Calculated properties

- hydroxylated monoclinic ZrO2(-111), with 2.3 terminal OH, 2.3 bridging OH and 2.3 H2O per nm², etch step *Zr + *OH + HF(g) + HF(g) → *Zr-F + HF(g) + H2O(g) (HF turning OH into H2O, with a second HF as the proton's relay), 1.33 nm² cell: r2SCAN+rVV10 (remark: not checked against measurements) total binding energy of the two coadsorbed reactants relative to the free molecules and surface (negative if bound) -1.29 eV, ΔE (separated reactants → separated products) -0.51 eV
- GaN, cadmium–magnesium complex (CdGa–MgGa), charge -1, spin 1/2, about Cs symmetry, nucleus: Ga with 4 N at 1.91 to 1.95 Å, 1.91 Å from the atom with the most spin, mean of 2 alike: PBEsol on HSE06 geometries (remark: the isotropic part lacks core polarization) gallium-69 contact hyperfine constant -57.8 MHz, b(⁶⁹Ga) (axial hf term, A∥ = a + 2b) -1.81 MHz